At the PBE spin-spin tensor level, the VV⁰ defect in cubic SiC with one tin atom in a back position at a strain of (−2, −1.1, −2)% shows an axial zero-field splitting (ZFS) constant D of 1669 MHz and a transverse anisotropy parameter E of 76.6 MHz.
At the VASP (PBE) level, the VV⁰ defect in cubic SiC with one tin atom in a back position at a strain of (+2, −2, +1.3)% shows an axial zero-field splitting (ZFS) constant D of 1602 MHz and a transverse anisotropy parameter E of 112 MHz.